{"compound": "monoclinic InGa2BAs4 (0 1 0)", "space_group": "Cm", "system": "7.8 Å thick", "method": "LDA", "ionization energy [eV]": 5.17}
{"compound": "orthorhombic Zr5TiZn6 (0 1 0)", "space_group": "Cmmm", "system": "13.8 Å thick", "method": "PBEsol", "surface formation energy [J/m2]": 1.90}